Simulation summary

| compound | symmetry | method | enthalpy of formation [eV/atom] |
|---|---|---|---|
| WSeS | P-3m1 | r²SCAN+D4 | -0.75 |